{"compound": "rutile GeO2", "space_group": "#136", "system": "Al(Ge)–Si(Ge), charge 0, spin 1/2, about Cs symmetry, nucleus: O with 1 Si at 1.78 Å and 2 Ge at 1.89 to 1.95 Å, 2.54 Å from the atom with the most spin, mean of 2 alike", "method": "hybrid DFT (HSE06)", "smallest-magnitude principal value of the ¹⁷O hyperfine tensor [MHz]": 2.24, "principal component of A(¹⁷O) with the second-largest magnitude [MHz]": 2.39, "oxygen-17 hyperfine interaction tensor eigenvalue farthest from zero [MHz]": -14.2, "A_iso^core(¹⁷O) [MHz]": 4.34}
{"compound": "Si–Si bond of the Si cluster SiH2(OH)–SiH3 oxidized by aqueous H2O2 in the presence of F⁻", "system": "multi-step oxidation pathway, 3 extra explicit waters, 1 mol L⁻¹ pre-associated etchant", "method": "r2SCAN-D4/SMD//B3LYP-D4", "remark": "this method missed its lab check; the vibrations don't confirm a saddle", "Gibbs free energy difference ΔG at 25 °C of transition state 1 (Si-O formation accompanied by H transfer) with respect to the sum of the isolated reactants [kJ/mol]": 51.6}
{"compound": "bare (-111) surface of monoclinic HfO2", "system": "Ge atom (in Cl3Ge; bonded to 3 Cl, and to O of the surface) of reacted GeCl4 (split into Cl3Ge (on Hf and O) and Cl (on Hf)), surface coverage 0.76 nm⁻²", "method": "HSE06 ΔSCF on r2SCAN+rVV10 geometries", "remark": "not checked against measurements; a 3p hole stands in for the 3d one; other products may be lower; less sure, as electrons probably drifted into a level that the hole pulls down", "XPS chemical shift of Ge 3d5/2 vs. Ge bonded to 4 Cl in GeCl4(g) [eV]": -1.09}
{"compound": "a-InGaZnO (In:Ga:Zn = 1:3:2)", "system": "O atom (bonded to 1 In and 2 Zn; 3.46 Å from the defect) at interstitial H (charge -1; as a hydroxyl; nearest metals Zn at 2.6 Å, Zn at 2.7 Å, Ga at 2.7 Å, In at 2.8 Å and Ga at 2.9 Å)", "method": "LAK on r2SCAN geometries", "remark": "such values missed their lab check; a learned potential made the glass; metals trap two of the electrons, and in HSE06 such forms are almost never as stable as charge +1", "¹⁷O quadrupolar coupling constant C_Q [MHz]": 4.68}
{"compound": "zinc-blende BN", "system": "Mg(B), total spin moment of 2 μB in the +1 charge state and 1 μB in the 0 charge state", "method": "hybrid DFT (HSE06)", "remark": "the carrier changes its orbital on the way; such barriers missed their lab check, and real ones can be far lower", "classical thermal barrier for hole capture from the 1D configuration-coordinate model, starting charge state 0 [eV]": 0.05}
{"compound": "the gas-phase dissociative electron attachment e⁻ + ZrF4(C2H4) → ZrF3(C2H4) + F⁻", "method": "CCSD(T)//ωB97X-D3(BJ)", "remark": "not checked against measurements", "0 K thermochemical threshold energy [eV]": 2.79}
{"compound": "ordered Hf0.5Zr0.5O2", "space_group": "#7", "system": "La(Hf)–Ti(Hf), polar orthorhombic phase, Hf and Zr in alternate (001) planes, charge 0, spin 1/2, about C1 symmetry, nucleus: Zr with 7 O at 2.03 to 2.24 Å, 3.21 Å from the atom with the most spin", "method": "DD-PBE0 on HSE06 geometries", "remark": "not checked against measurements; a lower, rearranged state exists", "⁹¹Zr nuclear quadrupole coupling constant (NQCC) [MHz]": -31.1}
{"compound": "a-Si3N4 surface at coverages of 4.3 nm⁻² for NH2 and 4.3 nm⁻² for NH", "system": "O atom (in a molecule with no bond to the surface; bonded to H and C; donating an H bond to N) of intact adsorbed iPrOH, surface coverage 0.86 nm⁻²", "method": "HSE06 ΔSCF on r2SCAN+rVV10 geometries", "remark": "not checked against measurements; one small patch, and a learned potential made the glass; the surface is metastable, as it has a lower form", "core-electron binding-energy shift of O 1s relative to O bonded to H and C in isopropanol vapour [eV]": -2.30}
{"compound": "4-layer GaSe with AbbA CaaC AccA CaaC stacking", "system": "bottom-up stacking notation, uppercase anions", "method": "rev-vdW-DF2", "remark": "not checked against measurements", "mean on-site electrostatic potential of layer 2 with respect to that of layer 1 (layers labeled from the bottom) [mV]": 37.4, "mean on-site electrostatic potential of layer 3 with respect to that of layer 2 (layers labeled from the bottom) [mV]": -1.8, "mean on-site electrostatic potential of layer 4 with respect to that of layer 3 (layers labeled from the bottom) [mV]": -11.9}
{"compound": "bare Ru(0001) surface", "system": "band of the symmetric C-H stretch of CH3 bonded to three Ru (one mode per cell) at the reacting site after the step AlMe2(OiPr) → AlMe(OiPr)* + Me*, computational cell 1.0 nm² in area", "method": "DFT-PBEsol", "remark": "the product may have lower forms", "mean internuclear distance r of the bonds taking part in the stretch [Å]": 1.137}
{"compound": "the reaction Ni(EtCp)2* → Ni(cyclo[C(CHCH3)CHCHCHCH])(EtCp)* + H* on Al-terminated Ni2Al3(10-11)", "method": "RPBE//rev-vdW-DF2", "remark": "this method puts whole depositions too far uphill", "energy of reaction with all species adsorbed separately [eV]": -1.81}
{"compound": "V2N", "space_group": "P-31m", "system": "interstitial B, most stable site, B taken from B2H6 with release of H2", "method": "PBEsol on rescaled r2SCAN geometries", "remark": "not checked against measurements; the lowest interstitial has a host atom off its site, which may take a high barrier to reach; in the undisturbed crystal it would dissolve less, bind to vacancies more strongly and perhaps move faster", "E_sol (no ZPE) [eV]": 0.71, "dissolution energy with r2SCAN zero-point correction [eV]": 0.41}
{"compound": "wurtzite AlN", "space_group": "P63mc", "system": "Ca on Al's site, charge 0, spin 1/2, about Cs symmetry, nucleus: N with 3 Al at 1.90 to 1.94 Å and 1 Ca at 2.22 Å, with the most spin", "method": "r2SCAN on HSE06 geometries", "remark": "in a test radical the isotropic part was over 25% off the all-electron value", "¹⁴N Fermi contact hyperfine constant [MHz]": 41.3, "dipolar hyperfine coupling T of ¹⁴N (A∥ = A_iso + 2T) [MHz]": 33.0}
{"compound": "amorphous ternary oxide containing gallium and zinc in a mole ratio of 5 to 1", "system": "Ga atom (neighbours O at 1.79, 1.83 and 1.83 Å; H at 1.59 Å; nearest metal Ga at 3.08 Å; 1.59 Å from the defect) at an O vacancy with two H 2.7 and 4.2 Å away (charge +2; as one H on metal and a hydroxyl; the missing O was bonded to 3 Ga; the metals nearest to the vacant site are Ga at 2.0 Å, Ga at 2.1 Å, Ga at 2.4 Å, Ga at 2.8 Å and Ga at 3.4 Å)", "method": "r2SCAN ΔSCF", "remark": "not checked against measurements; a learned potential made the glass; without the cell's charged background, about 0.2 eV higher per unit of positive charge", "Ga 2p XPS binding energy shift vs. the mean over Ga atoms in the defect-free film [eV]": 0.11}
{"compound": "reaction Al(C2H5)(Cp)* → Al(C2H5)* + (Cp)* on Al/Cu-terminated θ-CuAl2(101)", "method": "harmonic transition-state theory on r2SCAN+rVV10//rev-vdW-DF2", "remark": "the same calculation in rev-vdW-DF2 missed its lab check on barriers", "log10 k_fwd (s⁻¹) at 200 °C": 10.2, "log10 k_fwd (s⁻¹) at 300 °C": 10.7, "log10 k_fwd (s⁻¹) at 400 °C": 11.0, "300 °C reverse rate constant per site at unit coverages, log10(k/s⁻¹)": 8.9}
{"compound": "Ni3Si", "space_group": "#221", "system": "Ag(i)", "method": "PBEsol on r2SCAN geometries", "remark": "not checked against measurements; it pushes an atom of Ni off its site", "heat of solution of Ag from bulk silver [eV]": 5.03}
{"compound": "bixbyite In2O3", "space_group": "#206", "system": "Fe(In), S6-symmetric In site, charge +1, 4 unpaired electrons", "method": "DFT (r2SCAN)", "nearest-neighbor Fe–O distance (2 O atoms) [Å]": 1.91, "spring constant along the Fe–O axis for each of the 2 nearest O atoms [eV/Å²]": 4.5, "Fe–O distance (3rd to 4th nearest O atoms) [Å]": 1.93, "Fe–O stretching force constant for the 3rd to 4th nearest O atoms [eV/Å²]": 3.9, "iron–oxygen separation for the 5th to 6th closest neighbouring oxygen atoms [Å]": 2.15, "Fe–O stretching force constant for the 5th to 6th nearest O atoms [eV/Å²]": -0.3}
{"compound": "alpha-Ga2O3", "space_group": "R-3c", "system": "As on O's site", "method": "r2SCAN with HSE06 band edges", "remark": "a charge may not be stable; an unsure finite-size correction; the carriers may be the host's own; the host's gap may be too narrow; this method missed its lab check", "ε(7+/5+) − E_v [eV]": 0.21, "E_c − ε(7+/5+) [eV]": 4.43}
{"compound": "HfB2", "space_group": "#191", "system": "Cl at a vacancy trap on the Hf sublattice", "method": "DFT (r2SCAN)", "remark": "not checked against measurements", "log10 of the vacancy concentration per host atom required to trap 50% of the Cl at 100 °C": -103.7, "log10 of the vacancy concentration per host atom required to trap 50% of the Cl at 400 °C": -58.0, "log10 of the vacancy concentration per host atom required to trap 50% of the Cl at 800 °C": -36.8}
{"compound": "Na atom dissolved interstitially in amorphous GeS2", "system": "Fermi energy at midgap", "method": "DD-PBE0 on r2SCAN geometries", "remark": "not checked against measurements; a learned potential made the glass; the cell was lower at charge 0, which isn't counted; the guest binds to a flaw of the glass in some cells", "charge state with the lowest formation energy [e]": 1}
{"compound": "a Si dangling bond (backed by three O) near the interface of SiO2 on Si0.5Ge0.5(001) strained to Si", "system": "3.6 Å into the amorphous SiO2 from interface 2, total charge 0, reaction: Si-H + H′2 → Si-H′ + HH′", "method": "r2SCAN + harmonic transition-state theory", "remark": "one path at one site in one model; an end point may not be fully relaxed; the path dips below its end; only H's modes are counted; no tunnelling; the same calculation in HSE06 missed its lab check", "k_r,H/k_r,D at 125 °C": 1.8, "k_r,H/k_r,D at 400 °C": 1.9}
{"compound": "a-InGaZnO (In:Ga:Zn = 2:1:3)", "system": "O atom (neighbours Zn at 1.91 Å (which has 4 O), Zn at 1.91 Å (4 O), Zn at 1.96 Å (4 O), Zn at 2.30 Å (5 O); 2.58 Å from the defect) at an O vacancy (charge +2; the missing O was bonded to 1 In and 2 Zn; nearest metals Zn at 2.2 Å, Zn at 2.3 Å, In at 2.4 Å, Zn at 3.1 Å and In at 3.1 Å)", "method": "LAK with a full core hole on r2SCAN geometries", "remark": "such values missed their lab check; a learned potential made the glass", "defect-induced shift of the same atom's O K-edge onset [eV]": -0.40, "O K-edge XAS centroid shift vs. the same atom in the defect-free structure [eV]": -0.03}
{"compound": "α-quartz SiO2", "space_group": "P3221", "system": "Al on Si's site next to interstitial K, charge +1, spin 1/2, about C1 symmetry, nucleus: O with 1 Si at 1.63 Å, 1 Al at 1.75 Å and 1 K at 2.87 Å, 2.37 Å from the atom with the most spin", "method": "r2SCAN on HSE06 geometries", "remark": "HSE06, which gave the structure, may spread the hole too far", "eQV_zz/h at the ¹⁷O nucleus [MHz]": 5.35, "∫(ρ↑ − ρ↓) dV over the atom's Voronoi cell [electrons]": 0.340}
{"compound": "the reaction SiH2Cl2* → SiH2Cl* + Cl* on Co/Si-terminated CoSi(100) precovered with 1.9 (Cp) per nm²", "system": "1.56 nm² cell", "method": "harmonic transition-state theory on RPBE//rev-vdW-DF2", "remark": "the barrier may be too high, as the path starts above the reactants' lowest state", "log10 k_fwd (s⁻¹) at 200 °C": 7.5, "log10 k_fwd (s⁻¹) at 300 °C": 8.5, "log10 k_fwd (s⁻¹) at 400 °C": 9.1, "300 °C reverse rate constant per site at unit coverages, log10(k/s⁻¹)": 7.7, "common logarithm of the reaction probability per surface collision from the gas phase at 300 °C, layer blocking not included": -2.2}
{"compound": "otherwise H-covered Ge(111)", "system": "reaction Cl* + H* → HCl(g) (recombinative desorption) at two neighbouring top atoms (Ge-Cl and Sn-H), 1.25 nm² cell", "method": "HSE06-D3(BJ)//r2SCAN+rVV10", "remark": "not checked against measurements; its electronic state is in doubt", "reaction energy ΔE before by-product desorption, products adsorbed [eV]": 1.98, "desorption energy of the volatile product [eV]": 0.03}
{"compound": "SiO2 on pseudomorphic Si0.75Ge0.25(110) with the in-plane lattice constant of Si", "system": "Si dangling bond (backed by three Si, a centre of the Pb family) near the interface, 0.9 Å into the Si0.75Ge0.25 from interface 1, total charge 0, reaction: Si-H + H2O → Si-OH + H2", "method": "hybrid DFT (HSE06)", "remark": "one path at one site in one model; not checked against measurements", "ΔE_IS relative to a lone neutral passivated DB and H2O gas [eV]": 0.04, "energy of the transition state with respect to a lone neutral passivated site and a free H2O molecule [eV]": 1.58, "FS energy vs. lone neutral passivated center and H2O(g) [eV]": -0.27}
{"compound": "free-standing (001) slab of monoclinic (P21/c) HfO2 with 6 cation layers", "system": "Ba-doped on Hf sites in a 2×1 cell, 1 Ba and 1 O vacancy per 53 Å² cell, bare, dopants in the middle layers", "method": "r2SCAN+rVV10", "remark": "not checked against measurements", "average effective coordination number of Ba": 7.2, "mean distance from Ba to its bonded neighbours [Å]": 2.601, "average Bader effective charge of Ba [e]": 1.54, "shortest Ba–vacancy distance d(Ba–V_O) [Å]": 1.58, "mean change of the bond vectors well away from the dopants [Å]": 0.05}
{"compound": "gaseous Mn(CF3)(CO)4", "system": "name: tetracarbonyl(trifluoromethyl)manganese", "method": "ωB97X-D3(BJ)", "zero-point vibrational energy [eV]": 1.310}
{"compound": "SiH2I2_ad on the NiSi(111) facet terminated by both Ni and Si and already bearing CO at a surface density of 8.6 nm⁻²", "system": "slab area 1.16 × 10⁻¹⁴ cm² per cell", "method": "rev-vdW-DF2", "remark": "the surface itself rearranges; it may split as it lands", "net Bader charge of the adsorbate [e]": 0.08, "change in work function due to adsorption [eV]": -0.32, "highest harmonic vibrational frequency of the adsorbate [1/cm]": 2202}
{"compound": "P on Si's site near the interface of nitrided SiO2 on the polar faces of 4H-SiC", "system": "Si-face 4H-SiC(0001)/nitrided SiO2 interface 1, 0.7 Å on the 4H-SiC side", "method": "DFT (r2SCAN)", "remark": "one site in one model; shallow levels aren't counted", "most stable charge state from the VBM to the CBM of 4H-SiC [e]": 1}
{"compound": "bare ZrN(100)", "system": "ordered monolayer of the carboxylic acid C7H6O2 (R-COOH → RCOO* + ½ H2, R = phenyl), 3.18 molecules per nm², 1 per cell", "method": "rev-vdW-DF2", "remark": "this kind of calculation missed its lab check; such tilts were far too large", "θ_tilt of the chains (vs surface normal) [deg]": 11}
{"compound": "H-occupied O vacancy in amorphous In-Ga oxide with In:Ga = 2:1", "method": "DD-PBE0", "remark": "a learned potential made the glass; not checked against measurements; in r2SCAN it would probably ionise first at some sites", "SD over sites of the lowest one-hop barrier from H on a metal to a hydroxyl, charge state +1 [eV]": 0.40}